We ran HSE06 on the Sb_{In} defect in cubic ordered In₀.₇₅Al₀.₂₅As (P4̄3m, No. 215) (an ordered alloy) and found that its nearest-neighbour Sb–As distance, charge state +2 is 2.62 Å and its off-center displacement of Sb (charge state +2) is 0.01 Å.